Calculated properties

Compound, Symmetry, Case, Theory, Result, expt.
Ru2B3, P63/mmc, -, HSE06, formation energy -0.45 eV per atom, -
Cs2SrCaCl6, Fm-3m, -, HSE06, density 2.918 g/cm³; mean distance to the nearest neighbour 2.975 Å; lattice constant a 11.13 Å; mean distance from the Ca site to its 6 nearest neighbours 2.719 Å, -
stannite Cu2ZnGeSe4, I-42m, +2% biaxial strain in the (001) plane, SOGGA, lowest optical phonon at the zone centre (negative if imaginary) 56.55 cm⁻¹, -
LuSc2AlO6, R3, -, PBEsol, theoretical band gap 4.40 eV, -
ZrNbWPd, Immm, +2% uniaxial strain along [010], HSE06, lowest optical phonon at the zone centre (negative if imaginary) 49.22 cm⁻¹, -
K2ZrRuO6, Fm-3m, -, MACE-MPA-0 (machine-learned potential), formation energy -2.03 eV per atom, -
Sc6HfZrCu4, I4/mmm, -, PET-OMat-S (machine-learned potential), bulk modulus 80 GPa, -
Ca3SbIBr2, P4/mmm, -, B1WC, volume 33.0 Å³ per atom, -
calcium metatantalate, P4/mmm, on the lattice of SrTa2O6, HSE06, theoretical band gap 3.48 eV, unstrained CaTa2O6 (phase not stated): band gap = 4.0 eV
InBiS2, R-3m, -, PET-OMat-S (machine-learned potential), shear modulus (Hill average) 17.53 GPa; Young's modulus (Hill average) 46.14 GPa; elastic constant C11 70.44 GPa; elastic constant C12 24.73 GPa; elastic constant C13 34.93 GPa; elastic constant C33 48.99 GPa, -
ordered Si0.75Ge0.25Cl2, Pm, -, r²SCAN+D3(BJ), hole mass (harmonic mean over directions) 0.660 m_e; highest zone-centre vibration of the computed cell 612.6 cm⁻¹; energy of mixing from SiCl2 and GeCl2 in the Pnma structure 0.773 meV/atom, -
Zr2CoAs4, P-4m2, -, PBEsol, density of states within about 0.2 eV of the Fermi level 0.661 states/eV per atom; shear modulus (Hill average) 49.04 GPa; Young's modulus (Hill average) 130.8 GPa; elastic constant C11 173.9 GPa; elastic constant C12 97.74 GPa; elastic constant C13 116.4 GPa, -
Ba2Ag2S2Se, C2/m, -, HSE06, theoretical band gap 2.00 eV, -
Y2Au2In, Cmmm, -, optPBE-vdW, lowest optical phonon at the zone centre (negative if imaginary) 56.42 cm⁻¹, -
CdSnPAs, I212121, -, PET-MAD-S 1.6+D3(BJ) (machine-learned potential), formation energy -0.18 eV per atom, -
In5P2As2Sb, I-4m2, -, r2SCAN, lowest optical phonon at the zone centre (negative if imaginary) 38.82 cm⁻¹; mean lattice thermal conductivity at 300 K 15.15 W/(m K); lattice thermal conductivity across the c axis at 300 K 17.46 W/(m K); mean lattice thermal conductivity at 300 K with a single isotope of each element 15.20 W/(m K), -